Calculated properties

reaction Ru(acac)2(CO)2* → Ru(acac)(CO)2* + acac* on Ru(10-15) precovered with 5.9 Al per nm², 1.69 nm² cell, acac: acetylacetonate by r²SCAN+rVV10//rev-vdW-DF2 (remark: the same calculation in rev-vdW-DF2 missed its lab check on clean surfaces' barriers; the barrier may be too high, as the path starts above the reactants' lowest state; the clean surface was searched harder than the layer; an earlier saddle may be higher; the clean surface's value is doubtful; it binds differently on the clean surface) → ΔΔE_TS (covered − clean, each vs. gas phase) -0.36 eV
N2H4* dissociation to NH2NH* and H* on Rh(111) with 1.9 preadsorbed methylcyclopentadienyl groups per nm², 1.57 nm² cell by r²SCAN+rVV10//rev-vdW-DF2 (remark: the same calculation in rev-vdW-DF2 missed its lab check on clean surfaces' barriers; the slab's lower magnetic state isn't used; the clean surface's cell may differ in width) → ΔΔE_TS (covered − clean, each vs. gas phase) 0.32 eV
N2H4* → NH2NH* + H* on Mo(321) precovered with 3.0 (CH3)3CN/nm², 1.67 nm² cell by optB88-vdW//rev-vdW-DF2 (remark: the same calculation in rev-vdW-DF2 missed its lab check on clean surfaces' barriers; the layer has a lower arrangement that the search missed; the search may have missed a lower arrangement of the layer; the clean surface's cell may differ in width) → ΔΔE_TS (covered − clean, each vs. gas phase) 0.19 eV